compound	space group	case	theory	result	experiment
C20H26N4O6	P-1	-	r2SCAN+rVV10 shifted to the HSE06 gap	refractive index for 589 nm light polarised at an angle of 51° to the a-axis 1.58; index of refraction at 17° to the b-axis for a wavelength of 589 nm 1.75; refractive index at 589 nm at 32° to the c axis 1.81	-
Tl3CrSe4	I-43m	-	r2SCAN+rVV10	theoretical energy gap 0.00 eV	-
Ta3V3Sn2	R32	119Sn Mössbauer spectrum	r2SCAN	Sn isomer shift relative to CaSnO3 or SnO2 1.35 mm/s; ΔE_Q(Sn) -0.09 mm/s; principal EFG component V_zz at the Sn site 1.06 ×10²¹ V/m²; EFG asymmetry parameter η at the Sn site 0.31	-
ThAu2In	Fm-3m	197Au Mössbauer spectroscopy	r2SCAN	ΔE_Q(Au) 0.00 mm/s	-
GeSbTe	Pnna	-	r2SCAN+rVV10 shifted to the HSE06 gap	refractive index in the long-wavelength limit 3.57; clamped-ion dielectric permittivity ε(∞) 12.7; 589 nm refractive index 4.16; zero-frequency electronic birefringence Δn(0) 0.023; optical birefringence at 589 nm 0.149; energy at which direct absorption first reaches 1 per micrometre 1.26 eV	-
Pt4CuAl3	I4/mmm	-	r2SCAN	optical absorption per unit volume of a small spherical particle in water between 400 and 700 nm 17 μm²/μm³; optical absorption per unit volume of a small spherical particle in water between 700 and 1350 nm 5.7 μm²/μm³	-
LaPdCd2	Cmcm	-	r2SCAN	V/N 23.2 A^3/atom	-
BiGa2Se4	P4/nnc	-	HSE06	theoretical energy gap 2.81 eV	-
YZr8	I4/mmm	-	r2SCAN	V/N 24.1 A^3/atom	-
C13H8N2OTe	C2	-	r2SCAN+rVV10	E_f 0.04 eV per atom	-
SrAlTaO5	C2/c	-	r2SCAN	shear modulus of elasticity 63.6 GPa; tensile modulus 164 GPa; Poisson ratio 0.29; density ρ 5.87 g cm⁻³; K 122 GPa; A^U 2.3	-
CuF2	Pnma	-	r2SCAN+U	E_f -1.82 eV per atom	CuF2 (P21/c): formation enthalpy = -128.8 kcal/mol (single crystal, 298.15 K, fluorine combustion calorimetry)
orthorhombic CaTiO3	Pnma	-	GW (G0W0@r2SCAN)	theoretical min. direct gap 4.24 eV; quasiparticle weight at the valence band maximum 0.74; quasiparticle weight at the conduction band minimum 0.74	smallest direct gap = 3.5 eV (orthorhombic perovskite, Gamma-Gamma, approximate)
NaV2SbO8	C2/m	-	r2SCAN shifted to the HSE06 gap	energy at which direct absorption first reaches 1 per micrometre 4.55 eV; theoretical absorption onset relative to the band gap 0.31 eV; energy at which direct absorption first reaches 10 per micrometre 5.04 eV; α_dir(589 nm) 0.00 per μm; ideal solar cell efficiency for a 0.5 μm thick absorber with direct absorption only 0.0 %	-
Sc8As3PS3	R-3m	-	r2SCAN	P 3p electron count per atom (filled states) 4.1; E_F-referenced center of mass of the occupied P 3p partial DOS -3.53 eV; S 3p electron count per atom (filled states) 4.8; E_F-referenced center of mass of the occupied S 3p partial DOS -5.35 eV	-
cubic potassium hexafluoromanganate(IV)	-	-	r2SCAN+U	average Bader volume of K 18.6 Å³; average Bader volume of Mn 6.1 Å³; average Bader volume of F 14.9 Å³	-
NiPd6Ga2	Fmmm	-	r2SCAN	shear modulus of elasticity 54.3 GPa; tensile modulus 147 GPa; Poisson ratio 0.36; density ρ 10.9 g cm⁻³; K 169 GPa; A^U 1.1	-
Ti2CrIr2PdAl2	P-4m2	-	r2SCAN	ε′(633 nm) 10; ε_2 at 633 nm 21	-
La6CrO12	R-3	-	r2SCAN shifted to the HSE06 gap	theoretical absorption onset relative to the band gap 0.05 eV; energy at which direct absorption first reaches 10 per micrometre 2.22 eV; α_dir(589 nm) 0.92 per μm; ideal solar cell efficiency for a 0.5 μm thick absorber with direct absorption only 20.2 %	-
NbPd4Zn5	P4/mmm	-	r2SCAN	(ρλ)_max (worst transport axis) 14.6 ×10⁻¹⁶ Ω m²	-
V4Al5	C2/m	-	r2SCAN	B_0 118 GPa	-
K4PaPu3Te8	R-3m	-	r2SCAN+rVV10	volume magnetization μ_0M 0.34 T; spin polarization at the Fermi level 100 %	-
ZrNi4Cu	F-43m	-	r2SCAN	ε′(633 nm) -14; ε_2 at 633 nm 24	-
Mn2Ir	Cmcm	-	r2SCAN	V/N 13.8 A^3/atom	-
(NO2)TaF6	Cmmm	-	r2SCAN+rVV10	shortest N–O bond length 1.11 Å; shortest Ta–F bond length 1.90 Å	-
TiRuGa	I4mm	-	r2SCAN+SOC	magnetic anisotropy energy density 0.74 MJ/m³; E_MAE 0.10 meV per magnetic atom	-
C4H3CuI2N2	P21/c	-	r2SCAN+rVV10	principal EFG component V_zz at the Cu site -7.26 ×10²¹ V/m²; EFG asymmetry parameter η at the Cu site 0.61; abs(C_Q) for Cu 38.6 MHz; highest pure quadrupole resonance frequency of copper 20.5 MHz	-
silver(II) nitrate	P21/c	-	r2SCAN+rVV10	C11 31.1 GPa; C12 23.6 GPa; C13 17.5 GPa; C22 42.3 GPa; C23 35.9 GPa; C33 56.3 GPa	-
C18H26K2N2O4S4	P-1	-	r2SCAN+rVV10	hydrostatic pressure coefficient of the energy gap 8.3 meV/GPa; theoretical ∂E_g/∂(ln V) -0.13 eV; theoretical V(∂E_g^dir/∂V) -0.14 eV; K 16.2 GPa	-
BaEuCu2Sb2	P-3m1	-	r2SCAN+rVV10	V/N 26.3 A^3/atom	-
Sr2MnNbO6	C2/c	-	HSE06	theoretical energy gap 2.72 eV	-
Eu(CO3)F	C2	-	r2SCAN shifted to the HSE06 gap	refractive index for 589 nm light polarised at an angle of 26° to the a-axis 2.05; n (E ∥ b, λ = 589 nm) 2.15; refractive index at 589 nm at 13° to the c axis 3.05	-